The reaction SiCl4 → SiCl3* + Cl* (dissociative adsorption) on bare Si(100), with buckled dimers (p(2×2)) (1.18 nm² supercell) was studied in transition-state theory on RPBE//r2SCAN+rVV10 (remark: r2SCAN+rVV10 missed its lab check on barriers), where its log10 of the reaction rate per free site (s⁻¹) from the gas phase at 1 Torr and 100 °C equals -9.1, its log10 of the reaction rate per free site (s⁻¹) from the gas phase at 1 Torr and 200 °C equals -6.9, its log10 of the reaction rate per free site (s⁻¹) from the gas phase at 1 Torr and 300 °C equals -5.4 and its log10 of the reaction rate per free site (s⁻¹) from the gas phase at 1 Torr and 400 °C equals -4.3.

The etch step (*O)3SiF + HF(g) → (*O)2SiF2 + *OH (HF breaking the Si-O back bond) on amorphous SiO2 with an OH coverage of 4.1 nm⁻² (Si site, starting bonds (Å): F 1.59, O 1.60, O 1.63, O 1.63, cell 1.45 nm²) was studied in transition-state theory on r2SCAN+rVV10 (remark: this method missed its lab check on barriers; one patch of a glass that a learned potential made; one site of one small amorphous model; the reference surface relaxed to a lower form; the surface is metastable, as it has a lower form), where its log10 of the reaction rate per free site (s⁻¹) from the gas at 1 Torr and 25 °C equals -6.9, its log10 of the reaction rate per free site (s⁻¹) from the gas at 1 Torr and 250 °C equals -2.8, its log10 of the reaction rate per free site (s⁻¹) from the gas at 1 Torr and 600 °C equals -0.6, its log10 k (k in s⁻¹) at 25 °C, starting from the adsorbed state equals -6.2, its log10 k (k in s⁻¹) at 250 °C, starting from the adsorbed state equals 1.6 and its log10 k (k in s⁻¹) at 600 °C, starting from the adsorbed state equals 5.9.